According to DFT-LDA, W4S7Se [P3m1] (+1% (0001) biaxial strain) has a hole mass (harmonic mean over directions) of 0.756 m_e.

According to PW91, an isolated sheet of GeBi2Te4 (remark: doubtful) has an electron affinity of 4.39 eV.